Calculations on dicobalt hexacarbonyl tert-butylacetylene adsorbed on Ge(100)-(2×1), with one H on each dimer atom (associative (non-dissociative) adsorption at 0.78 nm⁻²) with rev-vdW-DF2//r²SCAN+rVV10 (remark: not checked against measurements) yield an energy of adsorption, negative when adsorption is favorable of -0.54 eV.
Calculations on ZrCp2Cl2 adsorbed on hydroxylated α-Al2O3(0001), with 15.3 bridging OH per nm² (associative (non-dissociative) adsorption at 0.73 nm⁻²) with rev-vdW-DF2//r²SCAN+rVV10 (remark: not checked against measurements) yield an energy of adsorption, negative when adsorption is favorable of -0.89 eV.
With optB88-vdW//rev-vdW-DF2, we obtain for MoO₃ on Mo(110) (remark: the same calculation in rev-vdW-DF2 missed its lab check; some starts fell apart, so it may be short-lived) an Ead (negative = bound) of -6.17 eV and a formation energy, ΔE_form, using solid Mo, H₂O gas and H₂ gas as references of -3.44 eV.
With HSE06-D3//r²SCAN+rVV10, we obtain for pyrrolidine adsorbed on α-cristobalite SiO2(101) with 4.9 single silanols per nm² (associative (non-dissociative) adsorption at 0.61 nm⁻²) (remark: the same calculation in r2SCAN+rVV10 missed its lab check) an energy of adsorption, negative when adsorption is favorable of -0.99 eV.
Calculations on HfCl₄ on fluorinated r-TiO₂(110) with terminal and bridging F densities of 5.2 and 5.2 nm⁻² (associative (non-dissociative) adsorption at 0.87 nm⁻²) with HSE06-D3//r²SCAN+rVV10 (remark: not checked against measurements; depends on the slab's thickness; the surface is metastable, as it has a lower form) yield an energy of adsorption, negative when adsorption is favorable of -0.80 eV.
Calculations on HfI4 adsorbed on bare Cu2O(111) (coverage 0.81 per nm², intact) with rev-vdW-DF2//r²SCAN+rVV10 (remark: not checked against measurements; partly dissociated, with a bond stretched by over 18%; the surface is metastable, as it has a lower form; at best metastable, as a reacted form is lower in r2SCAN+rVV10; a bond of the surface opens) yield an energy of adsorption, negative when adsorption is favorable of -4.59 eV.
Calculations on HF on the fully Si–Cl terminated Si(111) surface (associative (non-dissociative) adsorption at 0.87 nm⁻²) with ωB97M-V//r²SCAN+rVV10 (remark: not checked against measurements) yield an energy of adsorption, negative when adsorption is favorable of -0.14 eV.
With rev-vdW-DF2//r²SCAN+rVV10, we obtain for EtSH adsorbed on fluorinated bixbyite Y2O3(111), with 3.1 bridging F per nm² (associative (non-dissociative) adsorption at 0.52 nm⁻²) (remark: not checked against measurements; at best metastable, as a reacted form is lower in r2SCAN+rVV10) an energy of adsorption, negative when adsorption is favorable of -0.90 eV.
With r²SCAN+rVV10, we obtain for trimethyl(pyrrolidino)silane adsorbed on β-Si3N4(0001) with 6.0 F and 6.0 NH per nm² (associative (non-dissociative) adsorption at 0.67 nm⁻²) (remark: not checked against measurements) an energy of adsorption, negative when adsorption is favorable of -0.58 eV.
Calculations on BH₃ on F-terminated monoclinic HfO₂(1̄11), 18.3 F per nm² (associative (non-dissociative) adsorption at 0.76 nm⁻²) with r²SCAN+rVV10 (remark: not checked against measurements; counts from the monomer, though the vapour can be largely dimers; the surface is metastable, as it has a lower form) yield an energy of adsorption, negative when adsorption is favorable of -0.82 eV.
With RPBE, we obtain for PH₃/H(1 ML, fcc)/Ru(0001) (associative (non-dissociative) adsorption at 0.99 nm⁻²) (remark: not checked against measurements) an energy of adsorption, negative when adsorption is favorable of -0.02 eV.
With r²SCAN+rVV10, we obtain for adsorbed C₂H₆ on bare Ir(111) (associative (non-dissociative) adsorption at 0.98 nm⁻²) (remark: this method missed its lab check) an energy of adsorption, negative when adsorption is favorable of -0.35 eV.
Calculations on CH3NCH2 adsorbed on Ni/Si-terminated NiSi(111) with RPBE//rev-vdW-DF2 (remark: the same calculation in rev-vdW-DF2 missed its lab check) yield an Ead (negative = bound) of -1.48 eV and a formation energy E_f with respect to gaseous CH₄, NH₃ and H₂ of 1.84 eV.
Calculations on O adsorbed on a freestanding MoSe₂ monolayer (θ = 0.66 nm⁻²) with r²SCAN+rVV10 (remark: not checked against measurements) yield an energy of adsorption, negative when adsorption is favorable of -2.74 eV and an Ead referenced to 0.5 O₂ of 0.09 eV.
Calculations on AlCl3 adsorbed on fluorinated hexagonal La2O3(0001), with 15.0 F per nm² (associative (non-dissociative) adsorption at 0.83 nm⁻²) with r²SCAN+rVV10 (remark: not checked against measurements; one of several forms of this termination; counts from the monomer, though the vapour can be largely dimers; the surface is metastable, as it has a lower form; a bond of the surface opens) yield an energy of adsorption, negative when adsorption is favorable of -2.59 eV.
With rev-vdW-DF2//r²SCAN+rVV10, we obtain for BMe3 adsorbed on Si0.5Ge0.5(100)-(2×1), with one H on each dimer atom (associative (non-dissociative) adsorption at 0.82 nm⁻²) (remark: not checked against measurements; one random arrangement of the alloy) an energy of adsorption, negative when adsorption is favorable of -0.28 eV.